Calculations on CuAl2-type CrSb$_2$(101) (6.5-Å-thick slab) with DFT (PBE) yield a density of states within about 0.2 eV of the Fermi level of 0.763 states/eV per atom, a spin polarisation near the Fermi level of 23.29 % and a largest spin moment on one atom of 3.051 μB.
With DFT (PBE), we obtain for A7 Sb (remark: doubtful) a density of states within about 0.2 eV of the Fermi level of 0.072 states/eV per atom.
With DFT (PBEsol), we obtain for MoFePt$_2$ in P4/mmm, No. 123 a density of states within about 0.2 eV of the Fermi level of 0.635 states/eV per atom, a mean Fermi velocity of 4.471 10⁵ m/s, a spin polarisation near the Fermi level of -27.05 %, a shear modulus (Hill average) of 139.2 GPa, a Young's modulus (Hill average) of 354.5 GPa and an elastic constant C11 of 524.0 GPa.
With DFT (PBE), we obtain for YScAs$_2$ in P4/mmm, No. 123 a density of states within about 0.2 eV of the Fermi level of 0.117 states/eV per atom.
Calculations on CoCu$_2$(001) in I4/mmm, No. 139 (5.5-Å-thick slab) with DFT-LDA yield a density of states within about 0.2 eV of the Fermi level of 0.951 states/eV per atom, a spin polarisation near the Fermi level of -56.80 % and a largest spin moment on one atom of 1.432 μB.
Calculations on TiW in Cmmm, No. 65 with DFT (PBEsol) yield a density of states within about 0.2 eV of the Fermi level of 1.400 states/eV per atom and a mean Fermi velocity of 4.019 10⁵ m/s.
Calculations on RuIr(110) in P4/mmm, No. 123 (9.6-Å-thick slab) with DFT (PBE) yield a density of states within about 0.2 eV of the Fermi level of 1.327 states/eV per atom.
Calculations on a (100)-cut slab of WMoSi$_4$ (~8 Å slab cut parallel to {001} of the tetragonal parent structure, with Al occupying the outermost Si sites) with WC yield a density of states within about 0.2 eV of the Fermi level of 0.765 states/eV per atom.
With DFT (PBE), we obtain for a (010)-cut slab of TiSi (thickness of about 13 Å, with substitution of the outermost Ti by Ta) a density of states within about 0.2 eV of the Fermi level of 0.691 states/eV per atom.
Calculations on NbP(11$\bar{2}$0) in P$\bar{6}$m2, No. 187 (4.9-Å-thick slab) with DFT (PBEsol) yield a density of states within about 0.2 eV of the Fermi level of 1.036 states/eV per atom.
With DFT-LDA, we obtain for 1T-CoTe$_2$ a density of states within about 0.2 eV of the Fermi level of 0.522 states/eV per atom and a mean Fermi velocity of 5.510 10⁵ m/s.
With DFT-LDA, we obtain for epsilon-Ag$_3$Sn in Pmmn, No. 59 a density of states within about 0.2 eV of the Fermi level of 0.268 states/eV per atom.
Calculations on L12 Ni$_3$Fe(111) (4.0-Å-thick slab) with DFT-LDA yield a density of states within about 0.2 eV of the Fermi level of 1.181 states/eV per atom, a spin polarisation near the Fermi level of -70.68 % and a largest spin moment on one atom of 2.754 μB.
Calculations on TaNbCN(11$\bar{2}$0) in R3m, No. 160 (7.9-Å-thick slab) with DFT (PBE) yield a density of states within about 0.2 eV of the Fermi level of 0.403 states/eV per atom.
With DFT (PBE), we obtain for the (110) surface of Ru2CoNi in Pmmm (8.4 Å film) a density of states within about 0.2 eV of the Fermi level of 1.358 states/eV per atom, a spin polarisation near the Fermi level of -4.13 % and a largest spin moment on one atom of 1.312 μB.
Calculations on VAlBi(0001) in P3$_1$12, No. 151 (12.1-Å-thick slab) with WC (remark: doubtful) yield a density of states within about 0.2 eV of the Fermi level of 0.710 states/eV per atom, a spin polarisation near the Fermi level of -14.90 % and a largest spin moment on one atom of 1.640 μB.
Calculations on PdAg$_3$ in I4/mmm, No. 139 with DFT (PBEsol) yield a density of states within about 0.2 eV of the Fermi level of 0.297 states/eV per atom and a mean Fermi velocity of 9.831 10⁵ m/s.
With DFT-LDA, we obtain for CuAl$_2$(010) in Cmmm, No. 65 (17.4-Å-thick slab) a density of states within about 0.2 eV of the Fermi level of 0.340 states/eV per atom.
Calculations on the (110) surface of B2 HfRu in Pm-3m (11.3 Å film) with DFT (PBEsol) yield a density of states within about 0.2 eV of the Fermi level of 0.601 states/eV per atom.
Calculations on alpha-ThSi2-type LaSi$_2$(100) (8.5-Å-thick slab) with DFT (PBE) (remark: doubtful) yield a density of states within about 0.2 eV of the Fermi level of 0.612 states/eV per atom.
With DFT (PBE), we obtain for CoCu(11$\bar{2}$0) in R$\bar{3}$m, No. 166 (7.5-Å-thick slab) a density of states within about 0.2 eV of the Fermi level of 1.049 states/eV per atom, a spin polarisation near the Fermi level of -64.00 % and a largest spin moment on one atom of 1.841 μB.
With DFT-LDA, we obtain for Hf$_4$CN(010) in Cmmm, No. 65 (11.4-Å-thick slab) a density of states within about 0.2 eV of the Fermi level of 0.761 states/eV per atom.
Calculations on TaNi$_2$(110) in I4/mmm, No. 139 (9.0-Å-thick slab) with DFT (PBE) yield a density of states within about 0.2 eV of the Fermi level of 0.627 states/eV per atom.
With DFT (PBEsol), we obtain for the (110) surface of MnFePdSi in F-43m (4.1 Å film) a density of states within about 0.2 eV of the Fermi level of 0.857 states/eV per atom, a spin polarisation near the Fermi level of -11.03 % and a largest spin moment on one atom of 3.448 μB.
Calculations on MoN(11$\bar{2}$0) in P6$_3$/mmc, No. 194 (5.7-Å-thick slab) with DFT (PBEsol) yield a density of states within about 0.2 eV of the Fermi level of 0.578 states/eV per atom.
With vdW-DF2, we obtain for CoNiGeSi(010) in Pmc2$_1$, No. 26 (17.5-Å-thick slab) a density of states within about 0.2 eV of the Fermi level of 0.356 states/eV per atom.
Calculations on Ce2O2Te in I4/mmm with PBE+D3(BJ) yield a density of states within about 0.2 eV of the Fermi level of 2.197 states/eV per atom, a spin polarisation near the Fermi level of 99.70 % and a largest spin moment on one atom of 0.913 μB.
With DFT (PBE), we obtain for body-centered cubic V(110) (16.7-Å-thick slab) a density of states within about 0.2 eV of the Fermi level of 1.654 states/eV per atom.
With DFT (PBEsol), we obtain for FeCoB in Fmmm, No. 69 (remark: doubtful) a density of states within about 0.2 eV of the Fermi level of 0.753 states/eV per atom.
Calculations on hexagonal MoP(11$\bar{2}$0) (8.1-Å-thick slab) with DFT (PBEsol) yield a density of states within about 0.2 eV of the Fermi level of 0.933 states/eV per atom.
With DFT (PBEsol), we obtain for Ti$_2$CoCu(010) in P2$_1$/m, No. 11 (9.0-Å-thick slab) a density of states within about 0.2 eV of the Fermi level of 0.983 states/eV per atom.
Calculations on YNi$_2$Si$_2$(100) in I4/mmm, No. 139 (5.9-Å-thick slab) with r2SCAN meta-GGA (remark: doubtful) yield a density of states within about 0.2 eV of the Fermi level of 0.565 states/eV per atom.